Formula & Symmetry & Theory & Remark & Energy of formation [eV/atom] \\
\hline
HfSi$_{3}$O$_{8}$ & P3m1 & revTPSS & doubtful: it includes the strain energy of another functional's geometry & -2.87 \\
IrLaRbO$_{4}$ & I4mm & PBE & - & -1.71 \\
SnAl$_{2}$SrO$_{6}$ & P4/mmm & r2SCAN & - & -2.54 \\
PbCrSTe & R3m & PBEsol & not the ground state & -0.29 \\
Sn$_{2}$Ag & Fm$\bar{3}$m & PBEsol & - & 0.00 \\
Ti3InN4 & Pm-3m & PBE & - & -1.01 \\
Cu$_{5}$Pt & Pmmm & PET-OMat-S (machine-learned potential) & - & -0.06 \\
WSTe & R3m & optB88-vdW & - & -0.43 \\
Sr$_{3}$As$_{4}$ & Fdd2 & PBEsol & - & -0.96 \\
ordered AlSb$_{0.5}$As$_{0.5}$ & Ima2 & PBEsol & - & -0.24 \\
NbVRb$_{2}$O$_{6}$ & Fm$\bar{3}$m & rSCAN & - & -2.39 \\
AuYOTe & P3m1 & PBEsol & - & -1.37 \\